Simulation summary

| Compound | Symmetry | Functional | Remark | Result |
|---|---|---|---|---|
| Ge3Si | P21/m | LDA | - | lowest zone-centre optic mode frequency (negative when imaginary) 56.61 cm^-1 |
| tetragonal VNi2Ga intermetallic | No. 123 | GGA-PBEsol | - | lowest zone-centre optic mode frequency (negative when imaginary) 153.1 cm^-1 |
| tetragonal Zr4Ag3Au5 intermetallic | No. 107 | MACE-MPA-0 (machine-learned potential) | - | lowest zone-centre optic mode frequency (negative when imaginary) 28.86 cm^-1 |
| monoclinic KH2PO3Te | No. 8 | MACE-MPA-0 (machine-learned potential) | - | lowest zone-centre optic mode frequency (negative when imaginary) 53.60 cm^-1 |
| trigonal Co5Pd intermetallic | No. 164 | MACE-MPA-0 (machine-learned potential) | - | lowest zone-centre optic mode frequency (negative when imaginary) 71.00 cm^-1 |
| cubic Co7Cu intermetallic | No. 225 | MACE-MPA-0 (machine-learned potential) | - | lowest zone-centre optic mode frequency (negative when imaginary) 101.2 cm^-1 |
| orthorhombic NiCuAl3 intermetallic | No. 44 | PET-OMat-S (machine-learned potential) | doubtful: it relaxed to a cell whose proportions differ from the given one's by over 8% | lowest zone-centre optic mode frequency (negative when imaginary) 122.8 cm^-1 |
| cubic CoIrAl intermetallic | No. 216 | PET-OMat-S (machine-learned potential) | - | lowest zone-centre optic mode frequency (negative when imaginary) 172.1 cm^-1 |
| tetragonal NaBeAs (sodium beryllium arsenide) | No. 129 | GGA-PBEsol | - | lowest zone-centre optic mode frequency (negative when imaginary) 102.2 cm^-1; average ε_∞ 8.501; isotropically averaged refractive index n(λ → ∞) 2.916 |
| tetragonal NpIr2Ge2 (neptunium iridium germanide) | No. 139 | SevenNet-l3i5 (machine-learned potential) | - | lowest zone-centre optic mode frequency (negative when imaginary) 16.21 cm^-1 |
| Zn3GaFeO6 | R3m | PET-OMat-S (machine-learned potential) | - | lowest zone-centre optic mode frequency (negative when imaginary) 58.47 cm^-1 |
| orthorhombic calcium strontium orthosilicate | No. 63 | GGA-PBEsol | - | lowest zone-centre optic mode frequency (negative when imaginary) 151.5 cm^-1; average ε_∞ 3.825; isotropically averaged refractive index n(λ → ∞) 1.956 |